Calculated properties

1. AlN(0001) with 3/4 ML of F (1 ML = one per top-layer Al atom), surface Al atom (bonded to 3 N; 1.8 Å below the adsorbate-free surface's top heavy atom; one of 2 alike) beside intact adsorbed aniline, surface coverage 1.00 nm⁻²: r²SCAN on r²SCAN+rVV10 geometries (remark: the slab has an unscreened polarization field; a bond of the surface opens) Q_Bader of Al (ground state) 2.37 e, Bader charge of Al with the core hole (hole charge included) 2.45 e
2. sapphire (Al2O3), Ga_Al-V_O associate, charge -2, atom: Al with 5 O at 1.87 to 2.11 Å and 1 Ga at 2.33 Å, 2.3 Å from the defect: r2SCAN meta-GGA QTAIM atomic charge of Al in the ground state 2.31 e, Δq_Bader(Al) relative to the pristine bulk -0.21 e